At the strained cells' levels (r²SCAN, without spin-orbit coupling) level, tetragonal BiGa₂Se₄ (space group #126) (temperature: 900, bands: hse06, carriers: electrons, doping: 19) shows a deformation potential Ξ of the conduction band of 1.3 eV.